{"formula": "CrSeCl", "sg": "I4_1md, tetragonal", "xc": "r2SCAN meta-GGA", "E_f [eV/atom]": -1.15}
{"formula": "CaCdSb2", "sg": "Pnma, orthorhombic", "xc": "r2SCAN+rVV10", "E_f [eV/atom]": -0.62}
{"formula": "Sr2Hf2Ta2O11", "sg": "P2_1/c, monoclinic", "xc": "HSE06 hybrid DFT", "E_f [eV/atom]": -3.30}
{"formula": "Hg5Ga2Br8", "sg": "P-1, triclinic", "xc": "r2SCAN+rVV10", "E_f [eV/atom]": -0.64}
{"formula": "ScPdAl", "sg": "P-62m, hexagonal", "xc": "r2SCAN meta-GGA", "E_f [eV/atom]": -0.88}
{"formula": "LuNiP", "sg": "I4_1md, tetragonal", "xc": "r2SCAN meta-GGA", "E_f [eV/atom]": -1.28}
{"formula": "Li4Cu2S3", "sg": "Fmmm", "xc": "r2SCAN+rVV10", "E_f [eV/atom]": -1.04}
{"formula": "CuCr2O4(SO4)2", "sg": "P-1", "xc": "r2SCAN meta-GGA", "E_f [eV/atom]": -1.50}
{"formula": "Zr5IrC3", "sg": "P4/mmm, tetragonal", "xc": "r2SCAN meta-GGA", "E_f [eV/atom]": -0.89}
{"formula": "Cu2S", "sg": "Fm-3m", "xc": "r2SCAN meta-GGA", "E_f [eV/atom]": -0.12, "measured": "Cu2S (α): formation enthalpy -79.5 kJ/mol (298.15 K)"}
{"formula": "Sr3CaF8", "sg": "Pm-3m", "xc": "DFT (PBE)", "E_f [eV/atom]": -3.92}
{"formula": "Y2CoMnO6", "sg": "P21/c", "xc": "DFT (PBE)", "E_f [eV/atom]": -2.47}
{"formula": "Ba2ThHfO6", "sg": "R-3, rhombohedral", "xc": "r2SCAN meta-GGA", "E_f [eV/atom]": -3.62}
{"formula": "hexagonal yttrium trihydroxide", "sg": "P6_3/m, hexagonal", "xc": "r2SCAN+rVV10", "E_f [eV/atom]": -2.15, "measured": "formation enthalpy -1435 kJ/mol, or -2.125 eV/atom (298 K)"}
{"formula": "B2 MnNi", "sg": "Pm-3m", "xc": "r2SCAN meta-GGA", "E_f [eV/atom]": -0.29}
{"formula": "Sr2FeWO6", "sg": "P4cc", "xc": "r2SCAN+U", "E_f [eV/atom]": -2.61}
{"formula": "Cs2AgAuCl6", "sg": "I4cm, tetragonal", "xc": "r2SCAN+rVV10", "E_f [eV/atom]": -1.30}
{"formula": "CeRuGe", "sg": "P4/nmm, tetragonal", "xc": "r2SCAN meta-GGA", "E_f [eV/atom]": -0.72}
{"formula": "cubic perovskite caesium calcium fluoride", "xc": "r2SCAN meta-GGA", "E_f [eV/atom]": -3.75}
{"formula": "Rb2BaPb", "sg": "Fm-3m, cubic", "xc": "r2SCAN+rVV10", "E_f [eV/atom]": -0.11}
{"formula": "CsMg2Zn2P3", "sg": "P-4m2, tetragonal", "xc": "r2SCAN meta-GGA", "E_f [eV/atom]": -0.63}
{"formula": "NaGeO2F", "sg": "Pna2_1, orthorhombic", "xc": "r2SCAN meta-GGA", "E_f [eV/atom]": -2.10}
{"formula": "TlTbS2", "sg": "R-3m, rhombohedral", "xc": "r2SCAN+rVV10", "E_f [eV/atom]": -1.74}
{"formula": "Li2ZnF4", "sg": "Fd-3m, cubic", "xc": "r2SCAN meta-GGA", "E_f [eV/atom]": -2.90}